Computed values

[DD-PBE0 on HSE06 geometries] monoclinic HfO2 in P21/c, no. 14, complex formed by Zr incorporated on the Hf sublattice and Ba incorporated on the Hf sublattice, charge -1, spin 1/2, about C1 symmetry, nucleus: Hf with 7 O at 1.98 to 2.31 Å, 2.29 Å from the atom with the most spin (remark: this charge is never the stable one; the isotropic part lacks core polarization): isotropic ¹⁷⁷Hf hyperfine coupling a = -19.3 MHz, axial ¹⁷⁷Hf hyperfine coupling b (A∥ = a + 2b) = -0.62 MHz